Within LAK, O substituting for N (site 1 of 4) in AlB5N6 [R3] (1 in 24) is found to have a total spin magnetic moment of the cell of 1 μB and a largest atomic spin magnetic moment of 0.374 μB. Ge substituting for In (site 4 of 5) in In5GaP3As3 [P3m1] (1 in 20) was studied in LDA (remark: doubtful), where its total spin magnetic moment of the cell equals 0.323 μB and its largest atomic spin magnetic moment equals 0.037 μB. Neutral v$_{S}$ (next to 1 Hf, 1 Sn and 1 Zr) in SnZr$_2$HfS$_8$ [C2/m, monoclinic] (24-atom supercell) was studied in PBE (remark: doubtful), where its total spin magnetic moment of the cell equals 0.222 μB and its largest atomic spin magnetic moment equals 0.025 μB. Within PBEsol, neutral v$_{P}$ in BP [Imm2, orthorhombic] (biaxially strained by -1.2% in the (110) plane, cell of 32 atoms) (remark: doubtful: the moment doesn't fit the electron count, so bands are partly filled on this k-mesh) is found to have a total spin magnetic moment of the cell of 0.777 μB and a largest atomic spin magnetic moment of 0.053 μB. A neutral Ni vacancy in Ni2GeO4 [Fd-3m] (28-atom cell) was studied in PBEsol, where its total spin magnetic moment of the cell equals 12.04 μB and its largest atomic spin magnetic moment equals 1.483 μB. Within mBJ, C$_{N}$ (site 1 of 2) in Nb$_2$Li$_{16}$N$_8$O [R$\bar{3}$, rhombohedral] (sublattice concentration 1/8) is found to have a total spin magnetic moment of the cell of 1 μB and a largest atomic spin magnetic moment of 0.407 μB. Within PBEsol, neutral v$_{Rb}$ in NiRbCl$_3$ [P6$_3$/mmc, hexagonal] (30-atom supercell) is found to have a total spin magnetic moment of the cell of 11 μB and a largest atomic spin magnetic moment of 1.279 μB. Neutral v$_{N}$ (site 2 of 4) in alpha-Si$_3$N$_4$ (28-atom supercell) was studied in r2SCAN, where its total spin magnetic moment of the cell equals 1 μB and its largest atomic spin magnetic moment equals 0.112 μB. Within PBEsol, Al$_{Ge}$ in alpha-quartz GeO$_2$ [P3$_2$21, trigonal] (11.1% Al doping) is found to have a total spin magnetic moment of the cell of 1 μB and a largest atomic spin magnetic moment of 0.196 μB. Neutral Ga$_{Sb}$ in Ga$_4$SbAs$_3$ [P$\bar{4}$3m, cubic] (32-atom supercell) was studied in PBEsol (remark: doubtful: the moment doesn't fit the electron count, so bands are partly filled on this k-mesh), where its total spin magnetic moment of the cell equals 0.888 μB and its largest atomic spin magnetic moment equals 0.088 μB. Zn substituting for In (site 2 of 4) in In4Ga4SSe7 [P3m1] (25% Zn) was studied in PBE+D3(BJ) (remark: doubtful), where its total spin magnetic moment of the cell equals 0.143 μB and its largest atomic spin magnetic moment equals 0.022 μB. Within PBE, neutral v$_{Zr}$ (site 1 of 2) in TiZr$_2$HfO$_8$ [Pm, monoclinic] (24-atom supercell) is found to have a total spin magnetic moment of the cell of 4 μB and a largest atomic spin magnetic moment of 0.872 μB. Neutral v$_{Al}$ (site 2 of 2) in thiogallate-type Al$_2$CdS$_4$ (35-atom supercell) was studied in PBE, where its total spin magnetic moment of the cell equals 3 μB and its largest atomic spin magnetic moment equals 0.585 μB. Within r2SCAN+D3(BJ)-ATM, neutral v$_{Al}$ (next to 2 As and 2 P) in Al$_2$In$_2$P$_3$As [Amm2, orthorhombic] (32-atom supercell) (remark: doubtful: the moment doesn't fit the electron count, so bands are partly filled on this k-mesh) is found to have a total spin magnetic moment of the cell of 1.333 μB and a largest atomic spin magnetic moment of 0.193 μB. Within PBE, Sc$_{Ti}$ (site 2 of 2) in Ti$_2$MnMgO$_6$ [R3, rhombohedral] (sublattice concentration 1/8) is found to have a total spin magnetic moment of the cell of 19 μB and a largest atomic spin magnetic moment of 4.137 μB. Within PBEsol, neutral Te$_{In}$ (5-fold site) in a sheet of Al$_2$In$_2$Se$_3$Te$_3$ (20-atom supercell) (remark: doubtful) is found to have a total spin magnetic moment of the cell of 0.333 μB and a largest atomic spin magnetic moment of 0.062 μB.